Mn5O8 (C2/m, #12), temperature: 780 by HSE06 (remark: without scattering by spins) -> largest principal value of the lattice thermal conductivity tensor at 780 K (HSE06, phonon BTE) 5.97 W m⁻¹ K⁻¹, mean phonon thermal conductivity κph at 780 K for isotopically pure material (Boltzmann transport, HSE06) 5.02 W m⁻¹ K⁻¹, 780 K lattice thermal conductivity (LTC) along a from the Peierls–Boltzmann equation using HSE06 3.92 W m⁻¹ K⁻¹, BTE-calculated LTC along the b axis at 780 K using HSE06 5.63 W m⁻¹ K⁻¹, component of the lattice thermal conductivity tensor along c at 780 K (DFT-HSE06, BTE) 5.93 W m⁻¹ K⁻¹